* orthorhombic hafnium titanium vanadium oxide Hf₂TiVO₈ (Pmm2): LDA DOS within ~0.4 eV of EF 0.254 states/eV per atom, degree of spin polarisation around EF 79.92 %, highest spin moment of any atom 0.864 μ_B
* monoclinic Nb₃W₆Mo₂ intermetallic (C2/m), cell parameters taken from V₃W₆Mo₂: PBEsol DOS within ~0.4 eV of EF 0.432 states/eV per atom
* monoclinic Au₈AgSn₂ intermetallic (C2/m), uniaxial strain ∥ [100]: -1%: r2SCAN DOS within ~0.4 eV of EF 0.277 states/eV per atom
* tetragonal MgCdSc₃Ag intermetallic (I4/mmm), +2% isotropic strain within the (110) plane: r2SCAN DOS within ~0.4 eV of EF 0.886 states/eV per atom, strain energy per atom 5.509 meV/atom, mean in-plane stress (negative in compression) 1.937 GPa
* monoclinic tantalum cobalt telluride TaCoTe₂ (P2₁/c), under 6 GPa: rev-vdW-DF2 DOS within ~0.4 eV of EF 0.728 states/eV per atom
* trigonal NbSeS (P3̄m1), P3̄m1-type order, 12% pairs of dissimilar atoms: rev-vdW-DF2 DOS within ~0.4 eV of EF 0.526 states/eV per atom, E − E(P3̄m1 order, 25% unlike pairs) -2.211 meV/atom
* Pt6Te5S (R32): HSE06 DOS within ~0.4 eV of EF 0.448 states/eV per atom
* monoclinic InGa₆N₄Sb₃ (Cm): PBEsol DOS within ~0.4 eV of EF 0.242 states/eV per atom
* Ti3TaMn4 (Pmmm): r2SCAN+rVV10 DOS within ~0.4 eV of EF 1.079 states/eV per atom
* orthorhombic Cr₆FeNi₅ intermetallic (Immm): PBEsol DOS within ~0.4 eV of EF 1.484 states/eV per atom, degree of spin polarisation around EF 7.50 %, highest spin moment of any atom 1.946 μ_B
* rhombohedral Y₃Fe₂Co₆Ni intermetallic (R3̄m): WC DOS within ~0.4 eV of EF 1.228 states/eV per atom, degree of spin polarisation around EF -51.09 %, highest spin moment of any atom 2.523 μ_B
* In3AlSb4 (C2/c): optPBE-vdW DOS within ~0.4 eV of EF 0.542 states/eV per atom
* cubic cobalt titanium oxide CoTi₂O₄ (Fd3̄m): BEEF-vdW (remark: doubtful) DOS within ~0.4 eV of EF 0.610 states/eV per atom, degree of spin polarisation around EF -73.03 %, highest spin moment of any atom 2.251 μ_B
* FeB2 (P6/mmm): r2SCAN DOS within ~0.4 eV of EF 0.613 states/eV per atom, degree of spin polarisation around EF -44.71 %, highest spin moment of any atom 0.916 μ_B
* In4SeS (R-3m), at 1 GPa: HSE06 DOS within ~0.4 eV of EF 0.301 states/eV per atom
* triclinic palladium platinum silicide PdPt₃Si₄ (P1̄): r2SCAN DOS within ~0.4 eV of EF 0.233 states/eV per atom, ΔE relative to the Pm configuration -2.790 meV/atom
* tetragonal cobalt monotelluride (I4̄m2): r2SCAN DOS within ~0.4 eV of EF 1.182 states/eV per atom
* YbRuSe3 (Pnma): r2SCAN (remark: doubtful: the cells may be in different spin or electronic states, so their differences needn't come from the stated change) DOS within ~0.4 eV of EF 2.219 states/eV per atom
* orthorhombic scandium lithium silicide Sc₃Li₄Si₄ (Immm): r2SCAN DOS within ~0.4 eV of EF 0.242 states/eV per atom
* tetragonal Ag₁₂NiIn₃ intermetallic (P4/mmm), uniaxial strain ∥ [001]: -2.4%: r2SCAN DOS within ~0.4 eV of EF 0.351 states/eV per atom, strain energy per atom 0.926 meV/atom, stress along the uniaxial loading direction (positive for tension) -0.517 GPa
* tetragonal Mn₂Rh₅Cu intermetallic (I4/mmm), under 4 GPa: PBEsol (remark: not the ground state) DOS within ~0.4 eV of EF 1.225 states/eV per atom, highest spin moment of any atom 2.887 μ_B
* orthorhombic vanadium oxide V₄O₉ (Pnma), uniaxial strain ∥ [010]: +1%: LDA DOS within ~0.4 eV of EF 0.306 states/eV per atom, degree of spin polarisation around EF 37.76 %, highest spin moment of any atom 0.942 μ_B
* trigonal Mn₂Ga₃ intermetallic (P3̄m1), FM: LDA DOS within ~0.4 eV of EF 0.763 states/eV per atom, degree of spin polarisation around EF 21.39 %, highest spin moment of any atom 1.483 μ_B
* TaW3S5Te3 (P3m1), -1.5% biaxial strain in the (0001) plane: HSE06+D3(BJ) DOS within ~0.4 eV of EF 0.162 states/eV per atom